Cs2NaLi3Sb2 in Pm by r2SCAN+rVV10 shifted to the HSE06 gap → calculated offset of the absorption onset above the band gap 0.47 eV, lowest photon energy with direct absorption coefficient α_dir ≥ 10 μm⁻¹ 2.33 eV, direct-transition absorption coefficient α(589 nm) 5.4 per μm, maximum theoretical PV efficiency for a 0.5-micrometer-thick absorber (direct absorption only) 22.3 %
HfTaSnC in P-3m1, Mössbauer hyperfine parameters of 119Sn by DFT (r2SCAN) → chemical isomer shift of tin relative to SnO2 or CaSnO3 1.93 mm/s, ΔEQ(Sn) 2.07 mm/s, Vzz at the Sn nucleus -25.0 ×10²¹ V/m², η of the EFG at Sn 0.00
Fe10GaB3 in Fm-3m by DFT (r2SCAN) → Vzz at the Ga nucleus 0.00 ×10²¹ V/m², Vzz at the B nucleus 0.30 ×10²¹ V/m², η of the EFG at B 0.00, absolute value of eQV_zz/h at the boron nucleus 0.297 MHz, max. NQR freq. (B) 0.149 MHz
MnPd5 in P-62m by DFT (r2SCAN) → magnetization M 0.93 μB/atom